DFT results

| crystal | symmetry | functional | net magnetic moment μ [μ_B/atom] |
|---|---|---|---|
| La2Bi2Ti3O12 (lanthanum bismuth titanium oxide) | Aea2 | r2SCANh | 0.00 |
| LaCuO3 (lanthanum copper oxide) | Ibca | r2SCAN+U | 0.00 |